Q: What does r²SCAN+D3(BJ) give for In3As2Sb in P-3m1 (+1.2% uniaxial strain along [0001])?
A: The computed band gap is 0.00 eV.

Task: estimate the HSE result for Y3BiO7 in Cmcm, #63.
Answer: computed band gap 2.80 eV

Task: estimate the PBEsol+D3(BJ) result for AlS2 in P-1, #2.
Answer: computed band gap 1.36 eV

Task: estimate the TM result for NiAs-type PtBi in P6_3/mmc, #194.
Answer: computed band gap 0.00 eV
When it is measured, the band gap is 0 eV (B8_1, a metal, no gap).